With optB88-vdW//rev-vdW-DF2, we obtain for the reaction Ru(dmbd)(CO)3(g) + 6 AlH3(N(CH3)3)(g) → RuAl6(s) + dmbd(g) + 6 N(CH3)3(g) + 3 CO(g) + 9 H2(g) (dmbd: 2,3-dimethylbutadiene) (remark: this method missed its lab check, putting depositions too far uphill) a reaction energy (electronic) of 1.79 eV, a ΔG_rxn (200 °C, each gas at 1 bar) of -5.92 eV, a ΔG_rxn (300 °C, each gas at 1 bar) of -7.41 eV and a ΔG_rxn (400 °C, each gas at 1 bar) of -8.90 eV.